DFT results

SrCd4 (space group I4/mmm) by DFT (PBEsol) → density 6.92 g/cm^3, DOS(EF) 0.55 per eV per atom
Ti2Ga (space group P63/mmc) by r²SCAN+rVV10 → density 5.78 g/cm^3, E_hull (compound itself excluded from the hull) 0 meV atom⁻¹, E_coh per atom 4.75 eV atom⁻¹, DOS(EF) 0.99 per eV per atom
BaB2O4 (space group C2/c) by r2SCAN meta-GGA → density 3.75 g/cm^3, E_hull (compound itself excluded from the hull) 12 meV atom⁻¹, E_coh per atom 6.56 eV atom⁻¹ [measured: BaB2O4 (β, R3c): density 3.849 g/cm³]
Nb3Se2 (space group I4/mmm) by optB86b-vdW → density 7.45 g/cm^3, DOS(EF) 0.41 per eV per atom
Pb2Bi2HgTe5 (space group P-3m1) by r²SCAN+rVV10 → density 7.97 g/cm^3, E_hull (compound itself excluded from the hull) 34 meV atom⁻¹, E_coh per atom 2.75 eV atom⁻¹
NaInGeTe4 (space group I-4) by r²SCAN+rVV10 → density 4.91 g/cm^3, E_hull (compound itself excluded from the hull) 32 meV atom⁻¹, E_coh per atom 2.97 eV atom⁻¹
Th3PtCd5 (space group P-62m) by r2SCAN meta-GGA → density 10.72 g/cm^3, E_hull (compound itself excluded from the hull) 48 meV atom⁻¹, E_coh per atom 3.61 eV atom⁻¹, DOS(EF) 0.58 per eV per atom
CaRuGe (space group P4/nmm) by r²SCAN+rVV10 → density 5.82 g/cm^3, E_hull (compound itself excluded from the hull) -38 meV atom⁻¹, E_coh per atom 4.91 eV atom⁻¹, DOS(EF) 0.35 per eV per atom
CsLuO2 (space group P6_3/mmc) by r2SCAN meta-GGA → density 7.99 g/cm^3, E_hull (compound itself excluded from the hull) 5 meV atom⁻¹, E_coh per atom 5.54 eV atom⁻¹ [measured: CsLuO2 (phase not stated): density 7.8 g/cm³]
Cu2ZrOI4 (space group Immm) by r²SCAN+rVV10 → density 5.54 g/cm^3, E_hull (compound itself excluded from the hull) 103 meV atom⁻¹, E_coh per atom 3.90 eV atom⁻¹
cubic perovskite KCaH3 by r²SCAN+rVV10 → density 1.57 g/cm^3, E_hull (compound itself excluded from the hull) 44 meV atom⁻¹, E_coh per atom 2.53 eV atom⁻¹
La2YbTh2 (space group R-3m) by r2SCAN meta-GGA → density 8.75 g/cm^3, E_hull (compound itself excluded from the hull) 25 meV atom⁻¹, E_coh per atom 4.34 eV atom⁻¹, DOS(EF) 1.05 per eV per atom
rhombohedral cesium germanium trichloride by r²SCAN+rVV10 → density 3.37 g/cm^3, E_hull (compound itself excluded from the hull) -16 meV atom⁻¹, E_coh per atom 3.35 eV atom⁻¹ [measured: CsGeCl3 (hexagonal): density 3.15 g/cm³ (298 K)]
BeWO4 (space group I41/amd) by r2SCAN meta-GGA → density 7.91 g/cm^3, E_hull (compound itself excluded from the hull) 97 meV atom⁻¹, E_coh per atom 6.29 eV atom⁻¹
NbPd (space group P4/mmm) by r2SCAN meta-GGA → density 10.28 g/cm^3, E_coh per atom 5.57 eV atom⁻¹, DOS(EF) 0.792 per eV per atom
Li2B4O7 (LTB) (space group P-1) by r²SCAN+rVV10 → density 2.16 g/cm^3, E_hull (compound itself excluded from the hull) 44 meV atom⁻¹, E_coh per atom 6.30 eV atom⁻¹ [measured: Li2B4O7 (I41cd): density 2.45 g/cm³ (single crystal)]
PbGa2Br8 (space group C2/m) by rev-vdW-DF2 → density 4.29 g/cm^3, E_hull (compound itself excluded from the hull) 1 meV atom⁻¹
Na2CuTaS4 (space group I-42m) by r2SCAN meta-GGA → density 4.30 g/cm^3, E_hull (compound itself excluded from the hull) 71 meV atom⁻¹, E_coh per atom 4.30 eV atom⁻¹
Zr2S (space group P6_3/mmc) by r²SCAN+rVV10 → density 5.96 g/cm^3, E_hull (compound itself excluded from the hull) 106 meV atom⁻¹, E_coh per atom 6.20 eV atom⁻¹, DOS(EF) 0.81 per eV per atom
Y3ZrC2H4 (space group P-3m1) by r2SCAN meta-GGA → density 4.96 g/cm^3, E_hull (compound itself excluded from the hull) 52 meV atom⁻¹, E_coh per atom 4.99 eV atom⁻¹, DOS(EF) 0.23 per eV per atom
Zr2Pd2InSb (space group I-42d) by vdW-DF3-opt2 → density 8.20 g/cm^3, E_hull (compound itself excluded from the hull) -1 meV atom⁻¹
CsGaI4 (cesium tetraiodogallate) (space group I-4) by r²SCAN+rVV10 → density 4.55 g/cm^3, E_hull (compound itself excluded from the hull) -77 meV atom⁻¹, E_coh per atom 2.64 eV atom⁻¹
cubic dicalcium stannide (space group Fm-3m) by r2SCAN meta-GGA → density 3.08 g/cm^3, E_coh per atom 3.23 eV atom⁻¹ [measured: Ca2Sn (Pnma): density 3.47 g/cm³ (single crystal, 273 K)]
SnOBr2 (space group Immm) by r²SCAN+rVV10 → density 5.12 g/cm^3, E_hull (compound itself excluded from the hull) 234 meV atom⁻¹, E_coh per atom 3.28 eV atom⁻¹